Compound	Symmetry	Case	Theory	Remark	Result
amorphous Al2O3 layer between (110)-oriented molybdenum electrodes with an additional 6.2 oxygen atoms per square nanometre	-	Mo atom (bonded to 3 O at 2.09 to 2.14 Å and 4 Mo at 2.72 to 3.20 Å; in the electrode's outer plane) in a stack	LAK ΔSCF on r2SCAN geometries	atoms' shifts narrowly missed their lab check; one small model of the interface; the stack has a lower, rebuilt form	core-level Mo 3d5/2 binding energy (from the Fermi level, calibrated to one measured line) 228.51 eV; core-level Mo 3d binding-energy shift (relative to the mean line inside the electrode) 0.39 eV
AlN	F-43m	twin lamella three spacings thick on (111), both faces together, repeated every 53 Å	HSE06 on r2SCAN geometries	not checked against measurements	calculated band gap narrowing 0.128 eV; valence band edge relative to the perfect crystal's 0.122 eV; conduction band edge relative to the perfect crystal's -0.007 eV; calculated band gap without the fault 4.544 eV
dipolar dissociation (DD) channel e⁻ + CoF(OH) → [OH]⁻ + [CoF]⁺ + e⁻ (gas phase)	-	-	CCSD(T)//ωB97X-D3(BJ)	not checked against measurements	thermochemical threshold energy at 0 K 11.22 eV
antipolar Pbca-HfO2 with 3.12% of the host cations replaced by nickel and 1.56% of the oxygen sites left vacant to compensate	-	cell and ions relaxed to zero stress, single Hf31NiO63 SQS cell	r²SCAN	not checked against measurements	shortest edge of the pseudocubic cell 5.002 Å; middle edge of the pseudocubic cell 5.074 Å; longest edge of the pseudocubic cell 5.224 Å
HfCl4 adsorbed on bare Rh(111)	-	coverage 1.01 per nm², intact	r2SCAN+rVV10	this method missed its lab check	adsorption energy (negative if bound) -2.69 eV
elemental silicon	-	C_Si-N_i, charge 0, spin 1/2, about C1 symmetry, nucleus: Si with 4 Si at 2.35 to 2.37 Å, 5.09 Å from the atom with the most spin	PBEsol on HSE06 geometries	-	net spin on the atom (in its Voronoi cell) 0.017 electrons
Cu(111) (clean surface)	-	surface Cu atom (bonded to 9 Cu, and to F of the adsorbate; level with the adsorbate-free surface's top heavy atom; one of 7 alike) beside reacted BrF3 (split into Br (on Cu) and 3 × F (on Cu)), adsorption density 1.14 nm⁻²	r2SCAN ΔSCF on r2SCAN+rVV10 geometries	its lab check passed, but had no case like this; other products may be lower	core-level Cu 2p3/2 binding energy (from the Fermi level, calibrated to one measured line) 932.38 eV; core-level Cu 2p3/2 binding-energy shift (relative to the substrate's own line) -0.42 eV; initial-state part of the Cu 2p3/2 shift (relative to the substrate's own line) -0.53 eV; final-state (screening) part of the Cu 2p3/2 shift (relative to the substrate's own line) 0.11 eV
gas-phase reaction WF6 + cyclo[OSiH2OSiH2OSiH2] → W(OSiH2OSiH2OSiH2F)F5	-	second reactant: a molecular model of a siloxane ring of three Si; surface modeled: silica	ωB97X-D3(BJ)	-	W-F distance (reacting bond in the first reactant) 1.84 Å; W-F Mayer bond order (reacting bond in the first reactant) 1.09; Hirshfeld charge on the W in the first reactant 0.99 e; Si-O distance (reacting bond in the second reactant) 1.64 Å; Si-O Mayer bond order (reacting bond in the second reactant) 1.11; Hirshfeld charge on the Si at the reaction site in the second reactant 0.51 e
Cu2O(100) with 5.6 bridging OH per nm² (a model of copper's native oxide)	-	reaction [C2H3O2]* + Ru(EtCp)2 → EtCp* + [C2H3O2]Ru(EtCp)* (Ru(EtCp)2 = bis(ethylcyclopentadienyl)ruthenium) at a full inhibitor layer of acetic acid (bound by AcOH + OH* → C2H3O2* + H2O; 5.6 per nm²), 1.43 nm² cell, gas at 10 Pa	transition-state theory on r2SCAN+rVV10	not checked against measurements; a higher saddle may lie on the way; a surface atom is drawn up, over an unknown barrier; no saddle was found; the product can fall back, so it assumes a further step that takes 1 s; the products lie above the transition state; with estimated vibrations	log10 of the net rate per site in s⁻¹, ignoring competing reactions (150 °C) -54.2; log10 of the net rate per site in s⁻¹, ignoring competing reactions (250 °C) -46.5; log10 of the net rate per site in s⁻¹, ignoring competing reactions (350 °C) -41.2
CH3CH(CH2)CH3 on CoAl(110) with mixed Al/Co termination	-	0.91 nm² of surface per periodic cell	r2SCAN+rVV10//rev-vdW-DF2	not checked against measurements; a forced packing, past saturation; the slab's lower magnetic state isn't used	mean formation energy per adsorbate (6.6 per nm², against CH4(g) and H2(g)) 3.70 eV
SiFI_ad → SiF_ad + I_ad on TiSi2(021) (C49 phase, Si termination, axes b > c > a)	-	-	harmonic transition-state theory on RPBE//rev-vdW-DF2	the saddle has no imaginary mode on a rigid slab; the surface itself rearranges; the barrier may be too low, as DFT didn't follow the whole path	log10 of the forward rate constant in s⁻¹ (200 °C) 8.6; log10 of the forward rate constant in s⁻¹ (300 °C) 9.3; log10 of the forward rate constant in s⁻¹ (400 °C) 9.8; log10 of the backward rate constant in s⁻¹ (300 °C, per site at unit coverages) 4.3
amorphous Ga2O3	-	reaction Ga-O + H2O → Ga-OH + H-O of one molecule with one Ga-O bond, at one 1.82 Å bond picked as typical, with the attacked Ga bonded to 4 O, and the leaving O to 3 Ga at angles of 119° and 133° to the bond	transition-state theory on r2SCAN+rVV10	not checked against measurements; a learned potential made the glass; other bonds change too; the attacked bond doesn't fully break; no tunnelling or back reaction	log10 of the prefactor in s⁻¹ (including the zero-point term, 25 °C) 13.6; log10 of the prefactor in s⁻¹ (including the zero-point term, 400 °C) 13.4; log10 of the prefactor in s⁻¹ (including the zero-point term, 900 °C) 13.4
Y-doped polar orthorhombic (Pca2_1) HfO2 with Y on 6.25% of cation sites, compensating vacancies on 1.56% and uncompensated vacancies on 3.12% of the O sites	-	zero pressure, single Hf30Y2O61 SQS realization, uniform (no nucleation or domain walls) switching through the tetragonal phase	HSE06 on r2SCAN+rVV10 geometries	not checked against measurements; an electronic state is unsure	switching barrier 68.6 meV per formula unit
α-cristobalite SiO2(101) with 4.9 single silanols per nm²	-	band of the Mo-Cl stretch of Cl bonded to Mo (mixed with the skeletal bend at Mo bonded to three Cl and two O; one mode per cell) at the reacting site after the step O-MoCl4* + H2O → O-MoCl3(OH)* + HCl (earlier: MoCl5 binds at O-H and loses Cl as HCl), 1.6 nm² cell	PBEsol	not checked against measurements; the product may have lower forms; less sure, as it couples to atoms that were held	infrared intensity (per cell, field normal to the surface) 28 km/mol
P21/c ZrO2 with 6.25% of the cations replaced by Nd, charge-balanced by O vacancies at 1.56% site concentration	-	epitaxially strained to the (111) plane of the polar phase at 0% biaxial strain, in its own lowest-energy orientation, single Zr30Nd2O63 SQS	r2SCAN+rVV10	not checked against measurements	shortest edge of the pseudocubic cell 4.971 Å; middle edge of the pseudocubic cell 5.102 Å; longest edge of the pseudocubic cell 5.312 Å
amorphous InGaZnO_x (In/Ga/Zn molar ratio 1/4/1)	-	O atom (bonded to 4 Ga; 3.94 Å from the defect) at an O vacancy holding one H (charge -1; as H on metal; the missing O was bonded to 3 Ga; nearest metals Ga at 1.5 Å, Ga at 1.6 Å, Ga at 2.1 Å, Ga at 2.7 Å and Ga at 3.4 Å)	LAK on r2SCAN geometries	such values missed their lab check; a learned potential made the glass; metals trap two of the electrons, and in HSE06 such forms are almost never as stable as charge +1	quadrupole coupling C_Q of ¹⁷O 4.20 MHz
magnesia	-	P_O center, charge +2, spin 1/2, about C2 symmetry, nucleus: O with 6 Mg at 2.07 to 2.14 Å, 3.24 Å from the atom with the most spin, mean of 2 alike	HSE06	this charge is never the stable one	isotropic ¹⁷O hyperfine coupling a -4.24 MHz; axial ¹⁷O hyperfine coupling b (A∥ = a + 2b) -2.52 MHz; quadrupole coupling eQVzz/h of ¹⁷O 0.52 MHz; field-gradient asymmetry η 0.51; net spin on the atom (in its Voronoi cell) 0.014 electrons; net s spin on the atom (in its PAW sphere) 0.001 electrons
breakdown of CH3C(C)(CH2)NH2 already adsorbed on cobalt (0001) into CH3C(C)NH2* and CH2*	-	-	rev-vdW-DF2	not checked against measurements	reaction energy (each species adsorbed separately) -0.16 eV
interfacial Zr in the coincidence cell of Cu(111) on Ta-terminated trigonal Ta2N(0001)	-	one solute per 0.72 nm² of interface, lattice-matched at 13:9 surface cells with a 13.9° twist, mismatch strain of -1.2% and -1.2% taken up by Ta2N	RPBE	not checked against measurements; an idealized interface, with no sites tried inside the Ta2N	segregation energy from a substitutional site in bulk Cu (negative if bound) (most stable site) -0.42 eV
gas-phase dissociation BCl2(Me-amd) → BCl(Me-amd) + Cl	-	Me-amd: N,N'-dimethylacetamidinato	B2GP-PLYP-D3(BJ)//ωB97X-D3(BJ)	not checked against measurements	bond dissociation energy at 0 K 4.42 eV
P42/nmc tetragonal Hf0.5Zr0.5O2, Er on 6.25% of cation sites, compensating O vacancies on 1.56% of O sites	-	epitaxially strained to the (111) plane of the polar phase at +2% biaxial strain, in its own lowest-energy orientation, single Hf15Zr15Er2O63 SQS	PBEsol	not checked against measurements; the tetragonal cell is distorted, and is tetragonal only on average	shortest edge of the pseudocubic cell 5.098 Å; middle edge of the pseudocubic cell 5.118 Å; longest edge of the pseudocubic cell 5.213 Å
organosilicate glass (SiCOH) with two methyl groups to three Si (modelled as Si27C18O45H54)	-	reaction Si-O + HCl → Si-Cl + H-O of one molecule with one Si-O bond, at one 1.63 Å bond picked for a low transition state, with the attacked Si bonded to 3 O and 1 C, and the leaving O to 2 Si at an angle of 140° to the bond	r2SCAN+rVV10	the glass is a bond-switching model; rough, as the saddle's unstable mode wasn't resolved	zero-point correction to the transition-state energy (relative to the free gas and the empty glass) 0.13 eV
monoclinic HfO2	P21/c	N on O's site next to a vacancy of O, charge +1, on the O site with 3 Hf at 2.04 to 2.14 Å and the O site with 4 Hf at 2.14 to 2.25 Å	r²SCAN	such values missed their lab check	initial-state O 1s binding-energy shift from the perfect crystal (one atom 5.1 Å from the defect's centre) 0.42 eV
Ru adatom on the (10-12) surface of hcp Ru	-	most stable bulk-truncated termination	RPBE + transition-state theory with r2SCAN vibrations	the same calculation in r2SCAN missed its lab check; uses lower magnetic states in which it wasn't relaxed	log10 of the defect's own diffusion coefficient in cm²/s at 300 °C (across [010]) -16.5; log10 of the surface mass-transport diffusivity δD in cm³/s at 100 °C (across [010]) -36.2; log10 of the surface mass-transport diffusivity δD in cm³/s at 300 °C (across [010]) -26.9; log10 of the surface mass-transport diffusivity δD in cm³/s at 400 °C (across [010]) -24.4